Simulation summary

Task: estimate the PBEsol result for Mg2ZnCdS4 [Cm].
Answer: average distance d_avg from Mg to the 4 nearest atoms 2.441 Å

Task: estimate the PBEsol result for Mg3ZnTe4 [Cm].
Answer: average distance d_avg from Mg to the 4 nearest atoms 2.778 Å

Task: estimate the HSE06 result for K3MgZn2As3O12 [C2].
Answer: average distance d_avg from Mg to the 4 nearest atoms 1.948 Å and average distance d_avg from Zn to the 4 nearest atoms 1.963 Å

Q: What does PBEsol give for Mg3HgSSe3 [Pm]?
A: The average distance d_avg from Mg to the 4 nearest atoms is 2.545 Å.

Q: What does r²SCAN give for Sr6LiMgPd6 [C2/m]?
A: The average distance d_avg from Mg to the 4 nearest atoms is 2.686 Å and the average distance d_avg from Li to the 4 nearest atoms is 2.643 Å.

Q: What does r²SCAN give for MgZn5Ge3O12 [P1]?
A: The average distance d_avg from Mg to the 4 nearest atoms is 1.947 Å.